Simulation summary

* C2H2* + O* → CHC* + OH* step on the (100) surface of Rh: r2SCAN+rVV10//rev-vdW-DF2 (remark: not checked against measurements) reaction energy with each species adsorbed separately 0.02 eV